| Formula | Symmetry | System | Method | Electron affinity χ [eV] | lab value |
|---|---|---|---|---|---|
| AlNaK<sub>2</sub>P<sub>2</sub> | No. 72 | (011) facet, outermost layer P, subsurface K, from the bulk band edges | r2SCAN+rVV10 | 1.75 | - |
| YbCs<sub>2</sub>Cl<sub>4</sub> | No. 139 | (110) facet, outermost layer half a layer of Cl, subsurface Cs<sub>2</sub>YbCl<sub>2</sub>, from the bulk band edges | r2SCAN+rVV10 | 2.36 | - |
| CuYBaS<sub>3</sub> | No. 63 | (011) facet, outermost layer Cu, subsurface S, from the bulk band edges | r²SCAN | 3.91 | - |
| low-temperature germanium(IV) sulfide | No. 43 | (111) facet, outermost layer S, subsurface S and 2 S, from the bulk band edges | HSE | 3.43 | - |
| Ba2LaFe3O9 | P-3m1 | (01-12) surface, ending in half a plane of O over LaFeO, from the bulk band edges | HSE | 4.58 | - |
| Bi<sub>6</sub>TeO<sub>12</sub> | No. 148 | (21-34) facet, outermost layer 2 O, subsurface 2 O and Bi<sub>6</sub>TeO<sub>4</sub>, from the bulk band edges | r²SCAN | 3.08 | - |
| La<sub>3</sub>Si<sub>6</sub>N<sub>11</sub> | No. 100 | (111) facet, outermost layer half a layer of N, subsurface 2 La, from the bulk band edges | HSE | 0.48 | - |
| Ga<sub>2</sub>SrTe<sub>4</sub> | No. 66 | (010) facet, outermost layer half a layer of Sr, subsurface Te, from the bulk band edges | HSE | 3.20 | - |
| NiBaO₂ | #63 | (110) facet, terminated by Ba over O, from the bulk band edges | r2SCAN+U | 0.57 | - |
| Sr3Fe2O5 | Cmmm | (041) surface, ending in half a plane of O over SrO, from the bulk band edges | HSE | 1.86 | - |
| Cu<sub>2</sub>O (dicopper oxide) | No. 227 | (111) facet, outermost layer half a layer of Cu, subsurface O, from the bulk band edges | r²SCAN | 3.48 | Cu2O (Pn-3m): electron affinity 3.1 eV (approximate value) |
| Ag2Al2SeS3 | C2 | (110) surface, ending in Ag over S and Ag, from the bulk band edges | HSE | 3.47 | - |